* Y$_{2}$O$_{2}$BrCl (space group P4mm, tetragonal): GGA-PBE ρ 4.218 g cm⁻³, average nearest-neighbor distance ⟨d$_{NN}$⟩ 2.531 Å, average nearest-neighbor distance around Cl (CN = 18) 3.691 Å, average nearest-neighbor distance around Br (CN = 18) 3.749 Å
* PtIrSi$_{2}$(100) slab (space group Pmn2$_{1}$, orthorhombic), d$_{slab}$ = 7.1 Å: PET-OMat-S (machine-learned potential) surface energy per unit area 1.8 J/m^2
* InGaSe2 (space group Pm), sheet, 2 layers: PET-OMat-S+D3(BJ) (machine-learned potential) cleavage energy 0.3 J/m^2
* GeSi3C3Sn (space group R3m): SevenNet-0 (machine-learned potential) (remark: without LO-TO splitting) highest optical phonon frequency at Γ 850 cm^-1